{"formula": "gas-phase adduct of Ta(CH₃)₃Cl₂ with HCOOH preceding protonolysis to Ta(HCOO)(CH₃)₃Cl and HCl", "case": "spin singlet", "xc": "r2SCAN-D4//ωB97X-D3(BJ)", "remark": "not checked against measurements", "enthalpy at 298 K with respect to the infinitely separated reactants [kJ/mol]": -36.5}
{"formula": "one Ir atom filling a single Si vacancy 5.0 Å beneath the Ni/Si-terminated (010) facet of NiSi", "case": "axes chosen so that b < a < c", "xc": "rev-vdW-DF2", "Ir height above the topmost atoms of the clean surface [Å]": -4.82, "off-center displacement of Ir [Å]": 0.35, "shortest Ir–Si distance [Å]": 2.43, "shortest Ir–Ni distance [Å]": 2.44, "Bader charge on Ir [e]": -0.69, "maximum host-atom displacement Δr_max [Å]": 0.48}
{"formula": "H interstitial close to the Si(111)/Si₃N₄ interface", "case": "depth 5.8 Å in Si (interface 1), bonded to 2 Si in charge state +1 and to 1 Si in charge state -1", "xc": "HISS", "remark": "one site in one model; a metastable level in HSE06; the same calculation in HSE06 missed its lab check", "+1/0 CTL with respect to the VBM of Si [eV]": 1.15, "0/-1 CTL with respect to the VBM of Si [eV]": 1.10}
{"formula": "(Sc, W) co-doped monoclinic ZrO₂ (P21/c) with 6.25% Sc and 3.12% W on the cation sites", "case": "zero stress, one Zr₂₉Sc₂WO₆₄ special quasirandom structure (SQS)", "xc": "r2SCAN", "mean strain-clamped static permittivity, electronic plus ionic": 20.5, "smallest principal component of the clamped static dielectric tensor": 16.7, "middle principal static relative permittivity at fixed strain": 21.5, "highest principal static k value at fixed strain": 23.4}